Simulation summary

Compound  Space group  System  Functional  Result
Y8GeAs3Te3  R-3m  neutral H interstitial, 30-atom cell, from the pure elements  r²SCAN  E_f -0.59 eV
Ta6Al7  R-3m, no. 166  (10-11)-oriented surface, 4.4 Å film  GGA-PBEsol  calculated bandgap energy 0.00 eV
Rb2Pd3S4  Fddd, no. 70  -  HSE03  calculated Eg (direct) 2.213 eV
anatase TiO2  I41/amd  Se substituting for Ti, 1 in 10  GGA-PBEsol  unit-cell parameter a 3.801 angstrom; lattice parameter c 9.607 angstrom; average bond length at the dopant site (6 nearest neighbors) 2.038 angstrom; per-atom volume change ΔV/V0 2.206 %